- Cu$_2$O (space group C2/m), element: Cu: r²SCAN+U+rVV10 field gradient Vzz at Cu -10.33 10²¹ V/m², asymmetry η of the gradient at Cu 0.01, quadrupole coupling of ⁶³Cu 54.96 MHz, quadrupole resonance frequency of ⁶³Cu 27.48 MHz